Computed values

LaCuAs2 in I4/mmm by r2SCAN => d_NN(Cu–As) 2.49 Å, smallest arsenic–arsenic separation d_min 2.84 Å, d_NN(La–As) 3.10 Å
C₁₇H₁₃CoN₂Se₂ in P1̄ by r²SCAN+rVV10 => d_NN(H–C) 1.08 Å, d_NN(N–C) 1.33 Å, smallest carbon–carbon separation d_min 1.35 Å, d_NN(C–Se) 1.89 Å, d_NN(Co–C) 2.05 Å
FeRuIr₃ in C2/m by r2SCAN => d_NN(Fe–Ir) 2.61 Å, d_NN(Ru–Ir) 2.65 Å
Y₂Pt₉Al₁₆ in Immm by r2SCAN => d_NN(Pt–Al) 2.46 Å, d_NN(Y–Pt) 3.25 Å
C14H13NO4S in P-1 by r²SCAN+rVV10 => d_NN(H–N) 1.02 Å, d_NN(H–O) 1.02 Å, d_NN(C–H) 1.08 Å, d_NN(C–O) 1.24 Å, smallest carbon–carbon separation d_min 1.38 Å, d_NN(O–S) 1.44 Å
Cu₂InF₆ in C2/m by r2SCAN => d_NN(Cu–F) 1.97 Å, d_NN(In–F) 2.08 Å
ScCo₄Si₂ in P4₂/mnm by r2SCAN => d_NN(Co–Si) 2.30 Å, d_NN(Sc–Si) 2.75 Å
C₂H₆S₂ in P2₁/c by r²SCAN+rVV10 => d_NN(C–H) 1.09 Å, d_NN(C–S) 1.81 Å